1. HfIrSi2 in Pmma: PET-OMat-S (machine-learned potential) formation energy -0.55 eV/atom
2. InLiPCl in No. 187: revPBE (remark: doubtful: it includes the strain energy of another functional's geometry) formation energy -0.37 eV/atom